Calculated properties

With r2SCAN+rVV10 on rev-vdW-DF2 geometries, we obtain for an ordered monolayer of the phosphonic acid C10H6F17O3P (R-PO(OH)2 → RPO3* + H2, R = 1H,1H,2H,2H-perfluorodecyl) on bare Cu(100) (3.16 molecules per nm², 1 per cell) (remark: not checked against measurements) a reaction energy per molecule (from the uncoated surface and the gas, negative if favourable) of -2.51 eV and a work function of the uncoated surface of 4.66 eV. Calculations on an ordered monolayer of the carboxylic acid C12H24O3 (R-COOH → RCOO* + H*, R = 11-hydroxyundecyl, H* on a surface anion) on bare Cu$_{2}$O(111) surface (coverage 4.84 molecules nm⁻², 3 per surface cell) with rev-vdW-DF2 (remark: not checked against measurements; a non-stoichiometric surface may be more stable; not every molecule is bonded to the surface; protons moved, so the layer isn't quite the equation's product; includes a rearrangement of the surface) yield a reaction energy per molecule (from the uncoated surface and the gas, negative if favourable) of -2.26 eV and a reaction energy per area (from the uncoated surface and the gas, negative if favourable) of -10.9 eV/nm². Calculations on an ordered monolayer of the carboxylic acid C3H6O2 (R-COOH → RCOO* + ½ H2, R = ethyl) on clean Co(0001) (coverage 3.81 molecules nm⁻², 1 per surface cell) with r2SCAN+rVV10 on rev-vdW-DF2 geometries (remark: not checked against measurements) yield a reaction energy per molecule (from the uncoated surface and the gas, negative if favourable) of -1.19 eV and a work function of the uncoated surface of 5.12 eV. With BEEF-vdW on rev-vdW-DF2 geometries, we obtain for an ordered monolayer of the carboxylic acid C11H5F17O2 (R-COOH → RCOO* + H*, R = 1H,1H,2H,2H-perfluorodecyl, H* on a surface anion) on bare α-Al$_{2}$O$_{3}$(0001) slab (coverage 2.56 molecules nm⁻², 1 per surface cell) (remark: not checked against measurements) a reaction energy per molecule (from the uncoated surface and the gas, negative if favourable) of -2.86 eV. With rev-vdW-DF2, we obtain for an ordered monolayer of the alcohol C12H26O (R-OH → RO* + ½ H2, R = dodecyl) on clean Mo(110) (coverage 4.77 molecules nm⁻², 1 per surface cell) (remark: not checked against measurements) a reaction energy per molecule (from the uncoated surface and the gas, negative if favourable) of -2.55 eV, a reaction energy per area (from the uncoated surface and the gas, negative if favourable) of -12.2 eV/nm² and a work function of the uncoated surface of 4.83 eV. With optB88-vdW on rev-vdW-DF2 geometries, we obtain for an ordered monolayer of the sulfonic acid C18H38O3S (R-SO3H → RSO3* + H*, R = octadecyl, H* on a surface anion) on clean (101) facet of anatase-phase TiO$_{2}$ (coverage 3.45 molecules nm⁻², 2 per surface cell) (remark: not checked against measurements) a reaction energy per molecule (from the uncoated surface and the gas, negative if favourable) of -3.95 eV. With BEEF-vdW on rev-vdW-DF2 geometries, we obtain for an ordered monolayer of the thiol C11H24OS (R-SH → RS* + ½ H2, R = 11-hydroxyundecyl) on clean W(110) (coverage 4.04 molecules nm⁻², 2 per surface cell) (remark: not checked against measurements) a reaction energy per molecule (from the uncoated surface and the gas, negative if favourable) of -2.79 eV and a work function of the uncoated surface of 5.07 eV. Calculations on an ordered monolayer of the phosphonic acid C4H11O3P (R-PO(OH)2 → RPO3H* + H*, R = butyl, H* on a surface anion) on pristine ($\bar{1}$11) facet of monoclinic-phase HfO$_{2}$ (coverage 2.29 molecules nm⁻², 1 per surface cell) with BEEF-vdW on rev-vdW-DF2 geometries (remark: not checked against measurements; protons moved, so the layer isn't quite the equation's product) yield a reaction energy per molecule (from the uncoated surface and the gas, negative if favourable) of -3.15 eV. With rev-vdW-DF2, we obtain for an ordered monolayer of the alkyne C8H6 (Si-H* + R-C≡CH → Si-CH=CHR*, R = phenyl) on Si(111) surface whose outermost atoms are each bonded to one terminal H (coverage 3.91 molecules nm⁻², 2 per surface cell) (remark: not checked against measurements) a reaction energy per molecule (from the uncoated surface and the gas, negative if favourable) of -2.47 eV and a reaction energy per area (from the uncoated surface and the gas, negative if favourable) of -9.7 eV/nm². With BEEF-vdW on rev-vdW-DF2 geometries, we obtain for an ordered monolayer of the carboxylic acid C3H6O2 (R-COOH → RCOO* + ½ H2, R = ethyl) on bare Ru(0001) (5.29 molecules per nm², 1 per cell) (remark: not checked against measurements) a reaction energy per molecule (from the uncoated surface and the gas, negative if favourable) of -1.07 eV and a work function of the uncoated surface of 5.23 eV. With BEEF-vdW on rev-vdW-DF2 geometries, we obtain for an ordered monolayer of the aminosilane C16H21NSi (O-H* + R-SiMe2(NMe2) → O-SiMe2R* + HNMe2, R = biphenyl-4-yl) on α-SiO$_{2}$(0001) (quartz) bearing 9.7 geminal Si-OH groups per nm² (coverage 3.25 molecules nm⁻², 2 per surface cell) (remark: not checked against measurements) a reaction energy per molecule (from the uncoated surface and the gas, negative if favourable) of -0.10 eV. Calculations on an ordered monolayer of the thiol C8H18S (R-SH → RS* + ½ H2, R = octyl) on clean Au(111) (coverage 3.92 molecules nm⁻², 2 per surface cell) with BEEF-vdW on rev-vdW-DF2 geometries (remark: not checked against measurements; without the metal adatoms that real thiolates bind; without the herringbone reconstruction) yield a reaction energy per molecule (from the uncoated surface and the gas, negative if favourable) of -0.60 eV. With optB88-vdW on rev-vdW-DF2 geometries, we obtain for an ordered monolayer of the alkyne C6H10 (R-C≡CH → RCC* + ½ H2, R = butyl) on bare TiN(100) surface (coverage 4.48 molecules nm⁻², 2 per surface cell) (remark: not checked against measurements) a reaction energy per molecule (from the uncoated surface and the gas, negative if favourable) of -0.81 eV. With BEEF-vdW on rev-vdW-DF2 geometries, we obtain for an ordered monolayer of the alcohol C8H18O (R-OH → RO* + H*, R = octyl, H* on a surface anion) on pristine (001) facet of monoclinic-phase WO$_{3}$ (coverage 3.69 molecules nm⁻², 2 per surface cell) (remark: not checked against measurements; protons moved, so the layer isn't quite the equation's product) a reaction energy per molecule (from the uncoated surface and the gas, negative if favourable) of -1.28 eV. With optB88-vdW on rev-vdW-DF2 geometries, we obtain for an ordered monolayer of the thiol C18H38S (R-SH → RS* + ½ H2, R = octadecyl) on clean Ag(111) (coverage 5.56 molecules nm⁻², 2 per surface cell) (remark: not checked against measurements; without the metal adatoms that real thiolates bind) a reaction energy per molecule (from the uncoated surface and the gas, negative if favourable) of -2.79 eV.